Calculated properties

2H-copper(I) gallium oxide by PBEsol -> energy difference ΔE relative to Cmmm (form 1) -249.6 meV/atom